1. Ga2Al4P3Sb3 (P-4m2, #115), -2.4% biaxial strain in the (001) plane: r2SCAN theoretical bandgap 0.7 eV
2. V2GeO6 (C2/m, #12), spins alternating (010) planes: HSE06 largest single-site spin moment (m_max) 0.957 μ_B
3. Ba2HfGeO6 (P4/mmm, #123): revTPSS strong optical absorption onset E_onset at 10 μm⁻¹ 4.369 eV, 589 nm reflectivity 14.90 %, index of refraction at 589 nm 2.257, k (589 nm) 0.000, index of refraction at 193 nm 2.339, k (193 nm) 1.273
4. CaAs (P-62m, #189): PBEsol electronic density of states near the Fermi level (within about 0.4 eV) 0.145 states/eV per atom
5. Cs2AgIrCl6 (Fm-3m): PBEsol formation enthalpy -1.2 eV per atom
6. CuGa2Te4 (P-42m, #111): LDA theoretical bandgap 0.0 eV
7. C5H4N2O3S2 (P-1, #2): HISS theoretical bandgap 3.6 eV
8. Hf4Zr4Mo3WIr4 (P-43m, #215), +3% biaxial strain in the (001) plane, other dimensions held: AM05 theoretical bandgap 0.0 eV
9. HgCd4S3Se2 (Imm2, #44): LDA conduction-band effective mass 0.05 m_e
10. Cs2RbRhO6 (Fm-3m): LDA electronic density of states near the Fermi level (within about 0.2 eV) 1.245 states/eV per atom
11. Cs2InSb (P21/m, #11), -1% uniaxial strain along [010]: r2SCAN (remark: doubtful) conduction-band effective mass 1.01 m_e
12. Mg2HfZrCo2Ga2 (P-4m2), on the lattice of Mg2HfZrRh2Ga2: revTPSS total magnetic moment per atom 0.3 μ_B/atom
13. PtCoGeSi (P4mm, #99): r2SCAN cell volume per atom 14 Å³ per atom
14. Fe3Co2PdNi6 (Pm, #6): PET-OMat-S (machine-learned potential) lowest optical phonon frequency at Γ (imaginary shown as negative) 102.1 1/cm
15. Cs2NaVI6 (P-3m1, #164): PBEsol elastic stiffness coefficient c13 2.01 GPa, elastic stiffness coefficient c33 12.97 GPa, elastic stiffness coefficient c44 1.56 GPa, ν_H 0.301, longitudinal wave velocity of the polycrystalline aggregate 1.827 km s⁻¹, aggregate shear-wave velocity V_S 0.974 km s⁻¹
16. La4ZnAg2Ga (R-3m, #166): PBEsol formation enthalpy -0.3 eV per atom